HSE06 hybrid DFT gives a C7H8CuIN2O(001) slab (P-1) (top layer H, then H (out of CH), half a layer of C, C (out of CH), 2 H, C and H, from the bulk band edges) an EA of 1.77 eV. HSE06 hybrid DFT predicts that a (110)-oriented surface of indium aluminum phosphide (InAl3P4) (P-43m) (top layer InAlP2, then P, from the bulk band edges) has an EA of 3.59 eV.